Calculated properties

compound & space group & system & functional & ionization potential [eV] & measured \\
\hline
ordered Cd$_{0.2}$Zn$_{0.8}$S(10-10) & P3m1 & terminated by Cd$_2$Zn$_3$S$_5$ over Zn$_5$S$_5$, from the bulk band edges & HSE06 & 6.23 & - \\
6H-ZnSe & P63mc & (21-30) surface, ending in half a plane of ZnSe over ZnSe, from the bulk band edges & r2SCAN & 5.95 & ZnSe (F-43m): ionisation energy = 6.7 eV (approximate) \\
LaCrS$_3$(0 0 1) & Pnma & terminated by S over La, from the bulk band edges & HSE06 & 5.01 & - \\
ordered Mg$_{0.25}$Cd$_{0.5}$Zn$_{0.25}$Te(1 1 0) & I-4 & terminated by Te over MgCd, from the bulk band edges & r2SCAN+rVV10 & 5.60 & - \\
C$_8$H$_{16}$FeN$_4$Na$_2$O$_4$S$_2$(1 0 0) & P2$_1$/c & terminated by a half-occupied layer of Na over 2 H, from the bulk band edges & r2SCAN+rVV10 & 5.35 & - \\
fluoro-tremolite Ca$_2$Mg$_5$Si$_8$O$_{22}$F$_2$(1 0 0) & - & terminated by 2 O over 5 O, 4 Si and 4 O, from the bulk band edges & r2SCAN & 9.47 & - \\
SrAg$_2$V$_4$O$_{12}$(1 1 0) & P4/nbm & terminated by a half-occupied layer of SrAg over 2 O, from the bulk band edges & r2SCAN & 5.27 & - \\
Ba$_3$Mn$_2$PtO$_9$(10-11) & R-3m & terminated by a half-occupied layer of BaO over Ba, from the bulk band edges & HSE06 & 4.98 & - \\